Calculations on the band of the Si-F stretch of F bonded to Si (the lower in wavenumber of 2 such; one mode per cell) on α-quartz SiO2(0001) with 9.7 F per nm² (1.4 nm² supercell) with DFT-PBEsol (remark: not checked against measurements; rough, from few k-points) yield an infrared band strength per cell, summed over the two in-plane axes of 1500 km/mol.
Calculations on the band of the C-H stretch of CH3 bonded to N (one mode per cell) at the reacting site after the step Si-H* + Hf(NEtMe)4 → Si-NEtMe* + HfH(NEtMe)3 on Si(100)-(2×1):H with one H bonded to each Si of every dimer (1.2 nm² supercell) with DFT-PBEsol (remark: not checked against measurements; the product may have lower forms; rough, from few k-points) yield an infrared band strength per cell, summed over the two in-plane axes of 20 km/mol.